Simulation summary

an As vacancy near the interface of pseudomorphic Al₀.₂₅Ga₀.₇₅As on GaAs(001) (depth 3.5 Å in GaAs from interface 1, 4 Ga nearest neighbours) was studied in DFT-HSE06 (remark: one site in one model; one charge is only metastable; this method missed its lab check), where its E_t − E_v (+3/+1), GaAs equals -0.07 eV, its distance below the GaAs CBM of the Fermi level at which charge states +3 and +1 have equal formation energy equals 1.32 eV, its E_t − E_v (+3/+1), Al₀.₂₅Ga₀.₇₅As equals 0.07 eV, its distance below the Al₀.₂₅Ga₀.₇₅As CBM of the Fermi level at which charge states +3 and +1 have equal formation energy equals 1.50 eV, its E_t − E_v (+2/+1), GaAs equals -0.23 eV and its distance below the GaAs CBM of the Fermi level at which charge states +2 and +1 have equal formation energy equals 1.48 eV.

Within transition-state theory with Eckart tunneling on r2SCAN-D4//ωB97X-D3(BJ), the gas-phase ligand-exchange reaction WCl₅ + GeH₄ → WHCl₄ + GeH₃Cl (remark: not checked against measurements; strong spin-orbit coupling is left out) is found to have a log₁₀[k_∞(100 °C)/(cm³ molec⁻¹ s⁻¹)] of -24.3, a log₁₀[k_∞(200 °C)/(cm³ molec⁻¹ s⁻¹)] of -22.0, a log₁₀[k_∞(300 °C)/(cm³ molec⁻¹ s⁻¹)] of -20.4 and a log₁₀[k_∞(400 °C)/(cm³ molec⁻¹ s⁻¹)] of -19.3.

Within HSE06 on r2SCAN geometries, an H atom (of a hydroxyl; nearest O at 0.995 and 1.65 Å; its O has In at 2.10 Å (which has 6 O), In at 2.14 Å (5 O)) at interstitial H (charge +1; as a hydroxyl; nearest metals Zn at 2.6 Å, In at 2.6 Å, Ga at 2.6 Å, In at 2.7 Å and Zn at 2.8 Å) in InGaZnO₄ with an amorphous structure (remark: such values missed their lab check, which had only other elements; a learned potential made the glass; includes a lasting rearrangement of the glass) is found to have a ²H quadrupolar coupling constant (C_Q) of 0.200 MHz and an electric field gradient asymmetry parameter of 0.11.

Within r2SCAN on HSE06 geometries, the O–Ge complex (Oᵢ–Ge_Al) in corundum (aluminum(III) oxide) (charge 0, spin 1/2, about C1 symmetry, nucleus: Al with 6 O at 1.82 to 2.13 Å, 1.85 Å from the atom with the most spin) (remark: this charge is never the stable one; the isotropic part lacks core polarization) is found to have an isotropic component of the aluminum-27 hyperfine interaction of -14.4 MHz and an axial part b of the aluminum-27 hyperfine interaction (A∥ = A_iso + 2b) of 0.75 MHz.

Within PBE0-D3(BJ)/SMD//B3LYP-D4, the aqueous cleavage of the Ge-Ge bond of Ge(OH)2F-GeH3 (a cluster model of germanium) by HF (3 further explicit waters, etchant at 1 mol/L, associative path) (remark: this method missed its lab check) is found to have a Gibbs free energy of the reactant complex relative to the separated reactants at 25 °C of 16.9 kJ mol⁻¹, a Gibbs energy change at 25 °C on going from the separated reactants to transition state 1 (Ge-F formation accompanied by 2 H transfers) of 53.2 kJ mol⁻¹, a G(first intermediate, adduct) − G(separated reactants) at 25 °C of 22.2 kJ mol⁻¹, a G_rel(TS2) for Ge-Ge scission and H transfer (T = 25 °C, isolated reactants = 0) of 170.7 kJ mol⁻¹, a Gibbs energy of the 2nd intermediate with respect to the infinitely separated reactants at 25 °C (bond ruptured, new group attached to the centre) of 160.7 kJ mol⁻¹ and a relative Gibbs energy of the post-reaction complex (25 °C, separated reactants as zero) of 33.8 kJ mol⁻¹.

polar o-ZrO₂ co-doped on the cation sublattice with Sc (12.5%) and W (6.25%) (unstressed, disorder represented by a single Zr₂₆Sc₄W₂O₆₄ quasirandom cell) was studied in DFT (LDA) (remark: not checked against measurements), where its a-axis lattice constant equals 5.201 Å, its lattice parameter b equals 4.993 Å and its unit-cell dimension along the c axis equals 5.015 Å.

A vanadium-for-Ge substitution in rutile germanium(IV) oxide (net spin moment: 0 μB for charge +1, 1 μB for charge 0) was studied in HISS (remark: such values missed their lab check), where its full width at half maximum of the emission band at 0 K for electron capture at charge +1 equals 0.65 eV.

Within r2SCAN on r2SCAN+rVV10 geometries, intact adsorbed WF6 on bare, unpassivated (1̄11) surface of the monoclinic polymorph of ZrO₂ (θ = 0.75 nm⁻²) (remark: at best metastable, as a reacted form is lower) is found to have a change in the vacuum energy level from the adsorbate-free to the adsorbate-covered surface of 0.57 eV.

Within r2SCAN + one-dimensional multiphonon theory with HSE06 coupling, the Cl–C complex (ClC–CSi) in 4H-carborundum (P6₃mc, No. 186) (C at the h site, Si at the k site, total moment 0 μB for q = +3 and 1 μB for q = +2, metastable geometry for q = +2) (remark: from an extrapolated curve; other routes probably dominate; such values missed their lab check badly, and real capture can be far faster) is found to have an electron trapping cross-section at 300 K, direct multiphonon mechanism, trap charge +3 before capture of 3.7e-24 cm².

Within TASK, H-decorated O vacancy near the interface of amorphous ZrO₂ on amorphous SiO₂ (0.3 Å into the a-ZrO₂ from interface 1) (remark: one site in one model; a metastable level in HSE06; the glass itself may hold the carrier; the passivant doesn't stay bonded at the defect; includes a wider rearrangement of the stack; the same calculation in HSE06 missed its lab check) is found to have a thermodynamic transition level ε(+3/+2) relative to the valence band maximum of amorphous ZrO₂ of 4.16 eV.

One impact of a neutral 25 eV O atom on rearranged form of amorphous Si3N4 with NH2 and NH (incident along the normal, on a line that passes 1.12 Å from N 4.2 Å below the top and 0.41 Å from Si 5.2 Å below the top, slab at 0 K, depths below the host's highest atom, negative above it) was studied in r2SCAN molecular dynamics (remark: one trajectory, not a mean; a learned potential made the glass), where its potential energy change ΔV at 22.2 fs along the trajectory equals -0.91 eV, its potential energy change ΔV at 25.7 fs along the trajectory equals -0.40 eV, its potential energy change ΔV at 31.1 fs along the trajectory equals 11.46 eV, its potential energy change ΔV at 37 fs along the trajectory equals 5.01 eV, its potential energy change ΔV at 65.2 fs along the trajectory equals 12.64 eV and its potential energy change ΔV at 123.9 fs along the trajectory equals 9.73 eV.

the V_N + 2H defect close to the Si₃N₄/Si(001) interface (2.1 Å into the a-Si₃N₄ from interface 1) was studied in DFT-HSE06 (remark: one site in one model; the defect moves or rebonds away from this site), where its net magnetic moment (spin only) in charge state -1 equals 0.00 Bohr magnetons.